NiAs-type scandium monotelluride (P63/mmc), Mg_Sc center, 5.56% Mg doping by SCAN → DOS within ~0.4 eV of EF 0.725 states/eV per atom